- low-density non-crystalline InGaZnO₄ (mass density 5.24 g/cm³), O atom (bonded to 1 In and 2 Ga; 3.61 Å from the defect) at an O vacancy holding one H (charge +1; as H on metal; the missing O was bonded to 2 In and 1 Zn; nearest metals In at 2.0 Å, In at 2.1 Å, Zn at 2.2 Å, Zn at 3.1 Å and Ga at 3.2 Å): r2SCAN (remark: such values missed their lab check; a learned potential made the glass) ¹⁷O NMR quadrupolar coupling parameter C_Q 3.64 MHz, EFG asymmetry parameter η 0.23